Computed values

formula & space group & method & energy width ΔE of the hyperbolic window [eV] & average interband contribution to Im(ε) in the 800–2500 nm range \\
\hline
Mg-In-Sn compound Mg₇In₄Sn & P3̄m1, trigonal & DFT (r2SCAN) & 0.00 & 46 \\
Ca-Au-Sn compound Ca₃Au₉Sn₂ & Immm, orthorhombic & DFT (r2SCAN) & 0.00 & 51 \\
PdIrTe4 & P2/m & r2SCAN+rVV10 & 0.00 & 34 \\
Ca-Mg-Al compound CaMg₁₁Al & C2/m, monoclinic & DFT (r2SCAN) & 0.00 & 70 \\
calcium palladium bismuth antimonide Ca₂Pd₄BiSb₃ & P4̄m2, tetragonal & DFT (r2SCAN) & 0.00 & 37 \\
La-Pd-Al compound LaPd₄Al₈ & I4/mmm, tetragonal & DFT (r2SCAN) & 0.00 & 33 \\
Zr-Au-Zn compound ZrAu₂Zn₃ & P6/mmm, hexagonal & DFT (r2SCAN) & 0.00 & 37 \\
Ba2Mg4In3Ga & P-4m2 & DFT (r2SCAN) & 0.00 & 26 \\
Ba-Ga-Sn compound BaGa₂Sn₄ & Cmmm, orthorhombic & DFT (r2SCAN) & 0.00 & 54 \\
Mg3AgGa & C2/m & DFT (r2SCAN) & 0.00 & 67 \\
Sc-Mg-Pt-Ga compound Sc₂MgPt₄Ga & P4/mmm, tetragonal & DFT (r2SCAN) & 0.00 & 32 \\
Pt-Ag compound Pt₄Ag₃ & Cm, monoclinic & DFT (r2SCAN) & 0.00 & 68 \\
Ta-Nb-W compound Ta₆NbW & Cmmm, orthorhombic & DFT (r2SCAN) & 0.00 & 12 \\
Sr-Cu-In compound Sr₂CuIn & Amm2, orthorhombic & DFT (r2SCAN) & 0.00 & 23 \\
Sr-Rh-Sn-Bi compound Sr₂Rh₄Sn₃Bi & P4̄m2, tetragonal & DFT (r2SCAN) & 0.00 & 41 \\
Y-Ru-Pd compound Y₅RuPd₂ & Pbam, orthorhombic & DFT (r2SCAN) & 0.00 & 37 \\
Mg5Au2Sn2 & Cmce & DFT (r2SCAN) & 0.00 & 68 \\
La2Ni3Ga6 & P-62m & DFT (r2SCAN) & 0.00 & 52 \\
Ca-Mg-Zn compound Ca₄Mg₃Zn₂ & C2/m, monoclinic & DFT (r2SCAN) & 0.00 & 45 \\
Ta5Nb5Mo2 & C2/m & DFT (r2SCAN) & 0.00 & 27 \\
bismuth palladium telluride BiPd₂Te₂ & P6₃/mmc, hexagonal & r2SCAN+rVV10 & 0.00 & 54 \\
Sr2Zn3Al & Cm & DFT (r2SCAN) & 0.00 & 38 \\
calcium palladium platinum boride Ca₃Pd₆PtB₂ & R3̄m, rhombohedral & DFT (r2SCAN) & 0.00 & 44 \\
Sr2NiRh3Sb4 & P-4m2 & DFT (r2SCAN) & 0.00 & 31 \\